ωB97M-V/SMD//B3LYP-D4 predicts that the cleavage of the Si–Ge bond by NH3 in water for the Si(GeH3)(OH)2-GeH3 cluster model of SiGe (microsolvated by 3 extra waters, 1 mol/L etchant, associative route) (remark: this method missed its lab check) has a Gibbs free energy of the reactant complex relative to the separated reactants at 25 °C of 21.5 kJ mol⁻¹, a ΔG‡(TS1) vs. separated reactants (Si–N formation, 25 °C) of 45.9 kJ mol⁻¹, a free energy of intermediate 1 (adduct) at 25 °C with respect to the separated reactants of 42.6 kJ mol⁻¹, a free energy of intermediate 2, with the bond cleaved and a new group on the centre, relative to the isolated reactants at 25 °C of 68.3 kJ mol⁻¹, a G(TS3, H transfer) − G(isolated reactants) at 25 °C of 74.4 kJ mol⁻¹ and a G(product complex) − G(separated reactants) at 25 °C of -34.9 kJ mol⁻¹.
PBE0-D3(BJ)/SMD//B3LYP-D4 gives the aqueous cleavage of the Si-Si bond of SiH3-SiH3 (a cluster model of silicon) by HF with HCl (3 further explicit waters, etchant at 1 mol/L, its parts already together, direct path with no adduct) (remark: this method missed its lab check) a Gibbs free energy of the reactant complex relative to the separated reactants at 25 °C of 30.9 kJ mol⁻¹, a ΔGTS vs. isolated reactants (Si–F formation + Si–Si scission + 2 H transfers, T = 25 °C) of 116.9 kJ mol⁻¹ and a G(product complex) − G(separated reactants) at 25 °C of -43.9 kJ mol⁻¹.
ωB97M-V/C-PCM//B3LYP-D4 predicts that HCl attack in aqueous solution that breaks the Si–Si bond of the silicon model compound SiH3-SiH3 (3 additional explicit water molecules, 1 M preassociated etchant, direct pathway without adduct formation) (remark: this method missed its lab check) has a Gibbs free energy of the reactant complex relative to the separated reactants at 25 °C of 33.2 kJ mol⁻¹ and a Gibbs energy of the transition state relative to the separated reactants (Si-Cl forms, Si-Si breaks and H transfer, 25 °C) of 140.2 kJ/mol.
r²SCAN-D4/SMD//B3LYP-D4 gives the Hf-N bond-breaking reaction in wet etching of an oxidized hafnium nitride surface (modeled as the cluster Hf(OH)3-NH2) by aqueous HCl (route starting with metal binding of the new group, in 1 M pre-associated etchant with 3 extra explicit solvent waters) (remark: this method missed its lab check; includes the metal's uptake of water; the metal may hold too few waters) a Gibbs free energy of the reactant complex relative to the separated reactants at 25 °C of -156.5 kJ mol⁻¹, a ΔG‡(TS1) vs. separated reactants (Hf–Cl formation, 25 °C) of -115.3 kJ mol⁻¹, a Gibbs free energy change from the separated reactants to the bond-intact intermediate bearing a new non-water ligand on the metal center at 25 °C of -152.3 kJ mol⁻¹, a relative Gibbs energy of TS2 (Hf-N cleavage and H transfer, 25 °C, separated reactants = 0) of -96.4 kJ mol⁻¹ and a G(product complex) − G(separated reactants) at 25 °C of -153.7 kJ mol⁻¹.
LC-ωPBE-D3(BJ)/SMD//B3LYP-D4 predicts that the aqueous cleavage of the In-O bond of In(OH)2(H2O)-OZn(OH)(H2O)2 (a cluster model of an oxide of In, Ga, Zn or Sn, such as IGZO or ITO) by H2O2 (keeping its O-O bond) (3 further explicit waters, etchant at 1 mol/L, a path on which the metal first binds the new group) (remark: this method missed its lab check; includes the metal's uptake of water; the metal may hold too few waters; forms with a further bridge, which can be much lower, were left out) has a Gibbs free energy of the reactant complex relative to the separated reactants at 25 °C of 0.7 kJ mol⁻¹, a ΔG‡(TS1) vs. separated reactants (In–O formation, 25 °C) of 14.0 kJ mol⁻¹, a free energy of intermediate 1 (bond not yet cleaved, new ligand other than water bound to the metal) at 25 °C with respect to the separated reactants of 6.6 kJ mol⁻¹, a G(TS2) − G(separated reactants) for H transfer at 25 °C of 5.7 kJ mol⁻¹, a ΔG(separated reactants → Int2) at 25 °C, with the bond still intact and a new ligand other than water on the metal of -2.3 kJ mol⁻¹ and a G(TS3, H transfer) − G(isolated reactants) at 25 °C of 24.0 kJ mol⁻¹.
r²SCAN-D4/SMD//B3LYP-D4 predicts that the aqueous cleavage of the In-As bond of In(OH)2(H2O)-AsH2 (a cluster model of InAs) by water (3 further explicit waters, in pure water, hydrolysis) (remark: this method missed its lab check; includes the metal's uptake of water; the metal may hold too few waters) has a Gibbs free energy of the reactant complex relative to the separated reactants at 25 °C of -13.2 kJ mol⁻¹, a free energy ΔG at 25 °C of the first activated complex, for transfer of H, taking the separated reactants as zero of 75.3 kJ mol⁻¹, a Gibbs free energy of the intermediate (bond intact, no new ligand other than water on the metal) relative to the separated reactants at 25 °C of 33.1 kJ mol⁻¹, a G_rel(TS2) at 25 °C (In–As bond rupture, isolated reactants = 0) of 48.7 kJ mol⁻¹ and a G(product complex) − G(separated reactants) at 25 °C of 41.5 kJ mol⁻¹.
LC-ωPBE-D3(BJ)/SMD//B3LYP-D4 gives the Si-N cleavage reaction in the SiN_x wet etch by aqueous H2SO4 (model cluster Si(NH2)3-NH2) (associative reaction path, 1 M etchant as a preformed complex, 3 added explicit waters) (remark: this method missed its lab check) a Gibbs free energy of the reactant complex relative to the separated reactants at 25 °C of -54.7 kJ mol⁻¹, a ΔG‡(TS1) vs. separated reactants (Si–O formation, 25 °C) of -39.4 kJ mol⁻¹, a ΔG(separated reactants → intermediate adduct) at 25 °C of -111.1 kJ mol⁻¹, a G_rel(TS2) at 25 °C (Si–N bond rupture, isolated reactants = 0) of -62.8 kJ mol⁻¹ and a G(product complex) − G(separated reactants) at 25 °C of -150.1 kJ mol⁻¹.
r²SCAN-D4/SMD//B3LYP-D4 gives the aqueous oxidation of the Ge-Si bond of Ge(SiH3)F2-SiH3 (a cluster model of SiGe) by HO2⁻ (3 further explicit waters, etchant at 1 mol/L, multistep oxidation) (remark: this method missed its lab check) a Gibbs free energy of the reactant complex relative to the separated reactants at 25 °C of 10.6 kJ mol⁻¹, a free energy of intermediate 1 (adduct) at 25 °C with respect to the separated reactants of -32.7 kJ mol⁻¹, a Gibbs energy of the second transition state relative to the separated reactants (Si-O forms, Ge-Si breaks and Ge-O breaks, 25 °C) of 11.4 kJ/mol, a second-intermediate free energy ΔG measured from the separate reactants at 25 °C (bond ruptured, nothing bound in its place) of -38.9 kJ mol⁻¹, a Gibbs energy of the third transition state relative to the separated reactants (Ge-O forms and O-O breaks, 25 °C) of -33.1 kJ/mol and a G(product complex) − G(separated reactants) at 25 °C of -497.0 kJ mol⁻¹.
r²SCAN-D4/SMD//B3LYP-D4 gives the cleavage of the Ti–O bond by H3PO4 in water for the Ti(OH)2F-OTi(OH)3 cluster model of TiO2 (3 added explicit waters, c(etchant) = 1 mol/L, via initial addition of the new group to the metal) (remark: this method missed its lab check; includes the metal's uptake of water; the metal may hold too few waters; forms with a further bridge, which can be much lower, were left out) a Gibbs free energy of the reactant complex relative to the separated reactants at 25 °C of -7.6 kJ mol⁻¹, a ΔG‡(TS1) vs. separated reactants (Ti–O formation, 25 °C) of -4.5 kJ mol⁻¹, a free energy of intermediate 1 (bond not yet cleaved, new ligand other than water bound to the metal) at 25 °C with respect to the separated reactants of -36.7 kJ mol⁻¹, a G(TS2) − G(separated reactants) for H transfer at 25 °C of -6.7 kJ mol⁻¹, a ΔG(separated reactants → Int2) at 25 °C, with the bond still intact and a new ligand other than water on the metal of -17.1 kJ mol⁻¹ and a G(product complex) − G(separated reactants) at 25 °C of 0.2 kJ mol⁻¹.
ωB97M-V/C-PCM//B3LYP-D4 gives the aqueous cleavage of the In-Sb bond of In(OH)2(H2O)-SbH2 (a cluster model of InSb) by HBr (3 further explicit waters, etchant at 1 mol/L, its parts already together, direct path with no adduct) (remark: this method missed its lab check; includes the metal's uptake of water; the metal may hold too few waters) a Gibbs free energy of the reactant complex relative to the separated reactants at 25 °C of -56.6 kJ mol⁻¹, a free energy ΔG at 25 °C of the first activated complex, for transfer of H, taking the separated reactants as zero of 79.7 kJ mol⁻¹, a Gibbs free energy of the intermediate (bond intact, no new ligand other than water on the metal) relative to the separated reactants at 25 °C of 38.7 kJ mol⁻¹, a Gibbs energy of the second transition state relative to the separated reactants (In-Br forms and In-Sb breaks, 25 °C) of 55.0 kJ/mol and a G(product complex) − G(separated reactants) at 25 °C of -0.6 kJ mol⁻¹.
r²SCAN-D4/SMD//B3LYP-D4 gives the aqueous cleavage of the Si-O bond of Si(OH)3-OH by F⁻ with NH4⁺ (3 further explicit waters, etchant at 1 mol/L, its parts already together, associative path) (remark: this method missed its lab check) a Gibbs free energy of the reactant complex relative to the separated reactants at 25 °C of 4.9 kJ mol⁻¹, a ΔG‡(TS1) vs. separated reactants (Si–F formation, 25 °C) of 40.6 kJ mol⁻¹, a ΔG(separated reactants → intermediate adduct) at 25 °C of 23.4 kJ mol⁻¹, a relative Gibbs energy of TS2 (Si-O cleavage and H transfer, 25 °C, separated reactants = 0) of 50.3 kJ mol⁻¹ and a G(product complex) − G(separated reactants) at 25 °C of 18.0 kJ mol⁻¹.
ωB97M-V/C-PCM//B3LYP-D4 gives the aqueous cleavage of the Si-Ge bond of Si(OSiH3)3-GeH3 (a cluster model of SiGe under its native oxide) by water (+3 explicit H2O, pure H2O, associative) (remark: this method missed its lab check) a Gibbs free energy of the reactant complex relative to the separated reactants at 25 °C of 34.5 kJ mol⁻¹, a ΔG‡(TS1) vs. separated reactants (Si–O formation, 25 °C) of 58.1 kJ mol⁻¹, a free energy of intermediate 1 (adduct) at 25 °C with respect to the separated reactants of 58.8 kJ mol⁻¹, a relative Gibbs energy of TS2 (Si-Ge cleavage and H transfer, 25 °C, separated reactants = 0) of 100.1 kJ mol⁻¹, a free energy of intermediate 2, with the bond cleaved and a new group on the centre, relative to the isolated reactants at 25 °C of 62.7 kJ mol⁻¹ and a G(product complex) − G(separated reactants) at 25 °C of -79.5 kJ mol⁻¹.